Calculated properties

Q: What does HSEsol give for In4SeS in Pm?
A: The density of electronic states g(E) within roughly 0.4 eV on either side of the Fermi level is 0.203 states/eV per atom and the ΔH<sub>mix</sub> relative to In<sub>2</sub>Se (Cmcm) and In<sub>2</sub>S (Cmcm) is 5.654 meV per atom.

Q: What does HISS give for V<sub>Ag</sub><sup>0</sup> (site 1 of 3) in orthorhombic Ag<sub>5</sub>Al in Cmmm (36-site supercell) (remark: doubtful)?
A: The density of electronic states g(E) within roughly 0.4 eV on either side of the Fermi level is 0.255 states/eV per atom.

Task: estimate the optB88-vdW result for trigonal La<sub>2</sub>Pd<sub>3</sub>NiGa<sub>2</sub> in P3m1.
Answer: density of electronic states g(E) within roughly 0.4 eV on either side of the Fermi level 0.606 states/eV per atom

Q: What does DFT (r2SCAN) give for Cl<sub>S</sub> in tetragonal V<sub>5</sub>S<sub>4</sub> in I4/m (1 of 12 replaced)?
A: The density of electronic states g(E) within roughly 0.4 eV on either side of the Fermi level is 0.619 states/eV per atom.

Task: estimate the mBEEF result for V<sub>Cr</sub><sup>0</sup> in cubic CrAl<sub>7</sub> in Fm-3m (32-site supercell).
Answer: density of electronic states g(E) within roughly 0.4 eV on either side of the Fermi level 0.360 states/eV per atom, spin polarisation of the electronic states near the Fermi level 0.56 %, net spin magnetisation per cell 10.9 μB and maximum site-projected spin moment 3.432 μB

Task: estimate the hybrid DFT (HSE06) result for V<sub>Ti</sub><sup>0</sup> in tetragonal Ti<sub>4</sub>TaGe<sub>3</sub> in I4/mcm (32-site supercell).
Answer: density of electronic states g(E) within roughly 0.4 eV on either side of the Fermi level 0.513 states/eV per atom

Q: What does hybrid DFT (HSE06) give for NbRh in Pmma?
A: The density of electronic states g(E) within roughly 0.4 eV on either side of the Fermi level is 0.698 states/eV per atom.

Task: estimate the r²SCAN+rVV10 result for infinite-layer CaCuO<sub>2</sub>.
Answer: density of electronic states g(E) within roughly 0.4 eV on either side of the Fermi level 0.170 states/eV per atom

Q: What does r²SCAN+SOC give for La<sub>Y</sub> in trigonal YPtSn in P31m (1 of 9 replaced)?
A: The density of electronic states g(E) within roughly 0.4 eV on either side of the Fermi level is 0.313 states/eV per atom.

Task: estimate the optB86b-vdW result for Zr<sub>Nb</sub><sup>0</sup> in rhombohedral Zr<sub>3</sub>NbC<sub>2</sub>N<sub>2</sub> in R-3m (32-site supercell).
Answer: density of electronic states g(E) within roughly 0.4 eV on either side of the Fermi level 0.313 states/eV per atom

Task: estimate the optB88-vdW result for orthorhombic WP<sub>2</sub>.
Answer: density of electronic states g(E) within roughly 0.4 eV on either side of the Fermi level 0.188 states/eV per atom

Task: estimate the HSE12s result for Bi<sub>Sn</sub> (site 2 of 3) in trigonal Sn<sub>5</sub>Te<sub>7</sub> in P-3m1 (1 of 15 replaced).
Answer: density of electronic states g(E) within roughly 0.4 eV on either side of the Fermi level 0.432 states/eV per atom